Computed values

With r2SCAN+rVV10, we obtain for Pt4SSe9Ti (space group No. 156) (remark: without LO-TO splitting) a highest-frequency Γ mode without LO–TO splitting of 314 1/cm.
With DFT (PBEsol), we obtain for CoNiPd2 (space group No. 139) (remark: without LO-TO splitting) a highest-frequency Γ mode without LO–TO splitting of 245 1/cm.
Calculations on Ta4CoCu3Al4 (space group Amm2) with MACE-MPA-0 (machine-learned potential) (remark: without LO-TO splitting) yield a highest-frequency Γ mode without LO–TO splitting of 469 1/cm.
With DFT (PBEsol), we obtain for In2Ga2AsSb3 (space group R-3m) (remark: without LO-TO splitting) a highest-frequency Γ mode without LO–TO splitting of 129 1/cm.
Calculations on In2KNaO2 (space group No. 8) with MACE-MPA-0 (machine-learned potential) (remark: without LO-TO splitting) yield a highest-frequency Γ mode without LO–TO splitting of 343 1/cm.
With DFT (PBEsol), we obtain for LuCu4 (space group I4/m) (remark: without LO-TO splitting) a highest-frequency Γ mode without LO–TO splitting of 223 1/cm.
Calculations on As2AuNa5 (space group No. 166) with r2SCAN meta-GGA (remark: without LO-TO splitting) yield a highest-frequency Γ mode without LO–TO splitting of 209 1/cm.
Calculations on Hg2Cd2S3Te (space group P4mm) with MACE-MPA-0 (machine-learned potential) (remark: without LO-TO splitting) yield a highest-frequency Γ mode without LO–TO splitting of 269 1/cm.